A Ni(Y) center in cubic Y₂O₃ in Ia-3 (charge -1, spin 1, on the Y site with 6 O at a mean 2.28 Å, about S6 symmetry, nucleus: O with 3 Y at 2.22 to 2.29 Å and 1 Ni at 2.24 Å, 2.24 Å from the atom with the most spin, mean of 6 alike) was studied in r²SCAN on HSE06 geometries, where its quadrupole coupling eQVzz/h of ¹⁷O equals -2.59 MHz and its net spin on the atom (in its Voronoi cell) equals 0.044 electrons.
Within HSE, Ca on Al's site next to Ge on Al's site in α-Al2O3 in R-3c (charge +1, spin 1/2, about C1 symmetry, nucleus: Al with 6 O at 1.84 to 1.98 Å, 1.87 Å from the atom with the most spin) (remark: the isotropic part lacks core polarization) is found to have an isotropic ²⁷Al hyperfine coupling a of -11.6 MHz and an axial ²⁷Al hyperfine coupling b (A∥ = a + 2b) of 0.75 MHz.
Within r²SCAN on HSE06 geometries, a W(Hf) center in o-HfO₂ in Pca2₁ (charge -2, spin 1, about C1 symmetry, nucleus: W with 6 O at 2.09 to 2.32 Å and 1 Hf at 2.88 Å, part of the defect and with the most spin) (remark: this charge is never the stable one; the electron may be partly the host's own) is found to have a net spin on the atom (in its Voronoi cell) of 1.502 electrons.
Within r²SCAN with semicore states, an O atom (bonded to 1 Ga and 3 Zn at 1.85 to 2.11 Å) in a-GaZnO (Ga:Zn = 1:1) (defect-free, quenched sample 5) (remark: such values missed their lab check; a learned potential made the glass) is found to have a quadrupole coupling C_Q of ¹⁷O of 2.60 MHz.
Within ωB97M-V/C-PCM//B3LYP-D4, the splitting of Si(OSiH₃)(OH)F-OSiH₃ (model cluster for SiO₂) at its Si–O bond by aqueous HF with two etchant molecules taking part (3 further explicit waters, etchant at 1 mol/L, its parts already together, associative path) (remark: this method missed its lab check) is found to have a Gibbs energy of the product complex relative to the separated reactants (25 °C) of 25.8 kJ/mol.
Within PBEsol ΔSCF on HSE06 geometries, an O atom (bonded to 2 Si at 1.67 to 1.71 Å with an angle of 121°; 2.6 Å from the defect's centre; 0.9 Å into the amorphous SiO2 from the Si/SiO2 interface at the channel's upper face) at an O vacancy (charge 0; 2.2 Å into the amorphous SiO2 from the SiO2/HfO2 interface nearest the channel's upper face) in a stack of HfO₂ on Si(110) with an interfacial SiO₂ layer (remark: atoms' shifts narrowly missed their lab check; one small model of the interface) is found to have a core-level O 1s binding-energy shift (relative to the mean line inside the amorphous SiO2 on the channel's upper face without the defect) of -1.72 eV, an initial-state part of the O 1s shift (relative to the mean line inside the amorphous SiO2 on the channel's upper face without the defect) of -0.66 eV and a final-state (screening) part of the O 1s shift (relative to the mean line inside the amorphous SiO2 on the channel's upper face without the defect) of -1.06 eV.
the reaction Ni(iPr-amd)2* → Ni(iPr-amd)* + iPr-amd* on Ni/Si-terminated NiSi(111) precovered with 3.9 I per nm² (1.54 nm² cell, iPr-amd: N,N'-diisopropylacetamidinate) was studied in harmonic transition-state theory on r²SCAN+rVV10//rev-vdW-DF2 (remark: the same calculation in rev-vdW-DF2 missed its lab check on clean surfaces' barriers; the surface itself rearranges; the layer rearranges into a higher form than its reference, and a lower one may exist; close to its periodic image, so may depend on the cell's size; the path may rise further; a lower path may have been missed; getting through the layer probably has a higher barrier; only an estimate, as no saddle converged; may be too fast, as any rise to the separated fragments isn't counted), where its log10 of the forward rate constant in s⁻¹ (200 °C) equals 2.2, its log10 of the forward rate constant in s⁻¹ (300 °C) equals 3.0, its log10 of the forward rate constant in s⁻¹ (400 °C) equals 3.6 and its log10 of the reaction probability per collision from the gas (300 °C, if the layer doesn't block it) equals -3.1.
The v(Ga)-Sc(Ga) associate in wurtzite GaN (charge 0, spin 3/2, about Cs symmetry, nucleus: Ga with 4 N at 1.93 to 1.95 Å, 3.89 Å from the atom with the most spin) was studied in HSE (remark: the isotropic part lacks core polarization), where its principal ⁶⁹Ga hyperfine value (smallest in size) equals -29.3 MHz, its principal ⁶⁹Ga hyperfine value (middle in size) equals -32.4 MHz and its principal ⁶⁹Ga hyperfine value (largest in size) equals -33.2 MHz.
A C atom (bonded to 3 H and O) of intact adsorbed SiMe3(OMe) on hydroxylated m-ZrO₂(-111) slab with 4.5 bridge-bonded OH per nm² of surface (coverage 0.75 per nm²) was studied in r²SCAN on r²SCAN+rVV10 geometries (remark: a bond of the surface opens), where its Bader charge of C (ground state) equals 0.46 e, its Bader charge of C (with the core hole, counting its charge) equals -0.61 e and its adsorbate's gain of Bader electrons with the core hole (which overstates the charge transfer) equals 0.11.
Within r²SCAN+rVV10, Re on Cd's site in zinc-blende CdTe in F-43m is found to have a distance from the Re atom to its nearest neighbour, Te (charge +1) of 2.61 Å, a displacement of the Re atom from the lattice site (charge +1) of 0.05 Å, a distance from the Re atom to its nearest neighbour, Te (charge 0) of 2.59 Å and a displacement of the Re atom from the lattice site (charge 0) of 0.09 Å.
Reacted iPrOH (split into C3H7O (on Zn) and H (on O)) on hydroxyl-terminated wurtzite ZnO(0001) with bridging OH at a surface density of 5.6 nm⁻² (coverage 0.92 per nm²) was studied in r²SCAN on r²SCAN+rVV10 geometries (remark: the slab has an unscreened polarization field; other products may be lower), where its shift of the vacuum level by the adsorbate (relative to the adsorbate-free surface) equals 0.91 eV.
gaseous S(OH) (name: hydroxosulfur) was studied in binary-encounter-Bethe (BEB) theory on G0W0 levels//ωB97X-D3(BJ) (remark: not checked against measurements), where its total electron-impact ionization cross section at 70 eV equals 5.63 Å², its total electron-impact ionization cross section at 100 eV equals 5.48 Å², its total electron-impact ionization cross section at 200 eV equals 4.36 Å², its total electron-impact ionization cross section at 500 eV equals 2.57 Å² and its total electron-impact ionization cross section at 1000 eV equals 1.56 Å².
Within HSE06//r²SCAN+rVV10, the removal of one surface atom as GeCl4(g) on Ge(110), with one H on each top Ge atom, after replacing 4.4 H per nm² by Cl (1.36 nm² cell) (remark: not checked against measurements; an upper bound) is found to have a removal energy (at the easiest site found, with any ligands taken from the surface) of 4.77 eV.
an O vacancy with added H near the interface of amorphous HfO2 on amorphous InGaZnO4 (1.1 Å into the amorphous HfO2 from interface 1) was studied in HSE (remark: one site in one model; the defect moves or rebonds away from this site; a lower state of another sort isn't counted; a lower structure may be missing; the passivant doesn't stay bonded at the defect; includes a wider rearrangement of the stack; not checked against measurements), where its binding energy (positive if bound) relative to a free H atom (Fermi level at the VBM of amorphous InGaZnO4) equals 5.77 eV, its binding energy (positive if bound) relative to a free H atom (Fermi level at mid-gap of amorphous InGaZnO4) equals 4.46 eV and its binding energy (positive if bound) relative to a free H atom (Fermi level at the CBM of amorphous InGaZnO4) equals 3.15 eV.
Within binary-encounter-Bethe (BEB) theory on G0W0 levels//ωB97X-D3(BJ), gaseous RuH(PF3) (name: hydrido(trifluorophosphine)ruthenium) (remark: not checked against measurements) is found to have a total electron-impact ionization cross section at 50 eV of 12.6 Å², a total electron-impact ionization cross section at 70 eV of 13.7 Å², a total electron-impact ionization cross section at 100 eV of 13.7 Å², a total electron-impact ionization cross section at 200 eV of 11.6 Å², a total electron-impact ionization cross section at 500 eV of 7.25 Å² and a total electron-impact ionization cross section at 1000 eV of 4.51 Å².
A neutral S atom on C's site in H-covered 4H-SiC(11-20) (1.07 nm² cell) was studied in rev-vdW-DF2//r²SCAN+rVV10 (remark: r2SCAN+rVV10 missed its lab check; includes a rearrangement of the surface), where its segregation energy from the fifth atomic layer to the fourth atomic layer (negative if favourable) equals -0.01 eV.
Within B3LYP-D4/C-PCM, the second transition state in the aqueous cleavage of the Ti-N bond of Ti(NH2)3-NHTi(NH2)3 (a cluster model of a nitrogen-rich nitride of Ti) by HO2⁻ (keeping its O-O bond) (3 further explicit waters, etchant at 1 mol/L, a path on which the metal first binds the new group; at this point: H transfer) is found to have a Ti-N distance (bond to the leaving group) of 2.166 Å and a magnitude of the imaginary frequency of 798 cm-1.
Within r²SCAN on HSE06 geometries, a Ni(Ti) center in anatase TiO₂ in I4₁/amd (charge -1, spin 1/2, about D2d symmetry, nucleus: Ti with 6 O at 1.93 to 2.03 Å, 2.99 Å from the atom with the most spin, mean of 4 alike) (remark: not checked against measurements) is found to have a quadrupole coupling eQVzz/h of ⁴⁷Ti of -4.53 MHz.
One HF molecule in amorphous SiO₂ (densified) (at one cell's bottleneck, in a ring of 9 Si and 9 O atoms, centred 1.9 Å from the nearest atom of the undisturbed glass, closest contact H to O 1.55 Å) was studied in transition-state theory on r²SCAN+rVV10 (remark: not checked against measurements; the glass is a bond-switching model; a lower path may be missing; uncertain by an order of magnitude or more; a real film may be far more permeable), where its log10 of the permeability in mol/(m s Pa) (that cell's, dilute gas, 200 °C) equals -21.6, its log10 of the permeability in mol/(m s Pa) (that cell's, dilute gas, 400 °C) equals -19.8 and its log10 of the permeability in mol/(m s Pa) (that cell's, dilute gas, 900 °C) equals -17.8.
Within RPBE//rev-vdW-DF2, Si₂Cl₆* on Si-terminated CoSi₂(111) precovered by PF₃* at 1.8 nm⁻² (1.12 nm² cell) (remark: the same calculation in rev-vdW-DF2 missed its lab check on clean surfaces) is found to have an adsorption energy (negative if bound) of 0.32 eV and a change in adsorption energy from the clean surface (positive if weaker) of -0.05 eV.
The reaction H2O(g) → O(surface) + H2(g) on diamond(111), with one H on each top C atom, after adsorbing 2.3 O per nm² (0.88 nm² cell) was studied in (RPA+rSE)@PBEsol//r²SCAN+rVV10 (remark: r2SCAN+rVV10 missed its lab check on metals), where its mean reaction energy (from zero up to this coverage) equals 0.65 eV.
Within GGA-PBEsol, an ordered alloy formed by replacing 1 out of every 16 Ru atoms with Re in Ru in P6₃/mmc (neutral Ru15Re cell of symmetry P-6m2) is found to have a mean lattice constant a (of the host's cell) of 2.696 Å and a mean lattice constant c (of the host's cell) of 4.259 Å.
polar orthorhombic (Pca21) ZrO2 with uncompensated vacancies on 1.56% of the O sites (clamped to the polar phase's (111) plane at +2% biaxial strain, in its own lowest orientation, Zr32O63 cell) was studied in GGA-PBEsol (remark: not checked against measurements), where its energy relative to the polar Pca21 film equals 0.0 meV per formula unit.
Within ωB97M-V//r²SCAN+rVV10, the reaction Sn(NH2)2* + 2 F* → Sn vacancy + SnF2(NH2)2(g) at a top Sn atom (originally bonded to 6 F) on SnF₄(001) (1.65 nm² cell) (remark: not checked against measurements) is found to have a desorption energy of the etch product of 4.86 eV.
O on As's site next to a vacancy of Ga in zinc-blende GaAs in F-43m (net spin 2 μB at charge 0 and 1 μB at charge -1) was studied in r²SCAN (remark: such energies were too low in their lab check), where its vertical emission energy if radiative (electron capture at charge 0) equals 0.81 eV and its vertical photoionization energy (hole release from charge 0) equals 0.14 eV.
acetylacetone (enol) adsorbed on bare zinc-blende ZnS(110) (coverage 0.82 per nm², intact) was studied in r²SCAN+rVV10, where its shortest bond from adsorbate O to surface Zn equals 2.13 Å, its largest change in O-H bond length on adsorption equals -0.020 Å, its largest change in C-O bond length on adsorption equals 0.015 Å and its largest change in C-C bond length on adsorption equals -0.011 Å.
Within LAK on r²SCAN geometries, an O atom (bonded to 2 In and 1 Ga; 2.06 Å from the defect) at an O vacancy with one H 2.0 Å away (charge -1; as H on metal; the missing O was bonded to 3 In and 1 Ga; the metals nearest to the vacant site are Ga at 1.8 Å, In at 1.8 Å, In at 2.2 Å, In at 2.4 Å and Ga at 3.8 Å) in amorphous 3:2:1 indium-gallium-zinc oxide (remark: such values missed their lab check; a learned potential made the glass; it may ionize in a larger cell; metals trap two of the electrons, and in HSE06 such forms are almost never as stable as charge +1) is found to have a quadrupole coupling C_Q of ¹⁷O of 5.85 MHz.
Within r²SCAN, boron trapped by the carbon vacancy in Ta₂C in P-3m1 (B next to 6 Ta) is found to have a Bader charge of B of -1.69 e and a Bader volume of B of 11.2 Å³.
the reaction TaBr* → Ta* + Br* on Al-terminated Al₃Ta(110) precovered with 6.5 Al per nm² (1.4 nm² cell) was studied in harmonic transition-state theory on rev-vdW-DF2 (remark: this method missed its lab check on clean surfaces' barriers; the barrier may be too high, as the path starts above the reactants' lowest state; the surface itself rearranges), where its log10 of the forward rate constant in s⁻¹ (200 °C) equals 0.5, its log10 of the forward rate constant in s⁻¹ (300 °C) equals 2.6 and its log10 of the forward rate constant in s⁻¹ (400 °C) equals 4.0.
An O atom (neighbours Zn at 1.89 Å (which has 2 O), Zn at 1.92 Å (4 O), Zn at 1.95 Å (4 O); 2.8 Å from the defect) at an O vacancy (charge 0; the missing O was bonded to 4 Zn; nearest metals Zn at 1.4 Å, Zn at 1.4 Å, Zn at 1.7 Å, Zn at 3.1 Å and Zn at 3.4 Å) in a-GaZnO (Ga:Zn = 1:2) was studied in LAK on r²SCAN geometries (remark: such values missed their lab check; a learned potential made the glass; the sign means little, as η is near 1), where its quadrupole coupling C_Q of ¹⁷O equals 3.84 MHz and its field-gradient asymmetry η equals 0.91.
Within rev-vdW-DF2, the band of the symmetric La-F stretch of F bonded to two La (mixed with the antisymmetric La-F stretch of F bonded to four La; antisymmetric La-F stretch of F bonded to three La; one mode per cell) on fluorinated hexagonal La2O3(0001), with 15.0 F per nm² (1.2 nm² cell) (remark: one of several forms of this termination) is found to have a mean length of the stretching bonds of 2.327 Å.
Sr on Te's site in α-TeO2 in P41212 was studied in HSE (remark: this charge state isn't settled), where its distance from the Sr atom to its nearest neighbour, O (charge 0) equals 2.39 Å, its displacement of the Sr atom from the lattice site (charge 0) equals 0.62 Å, its distance from the Sr atom to its nearest neighbour, O (charge -2) equals 2.41 Å and its displacement of the Sr atom from the lattice site (charge -2) equals 0.56 Å.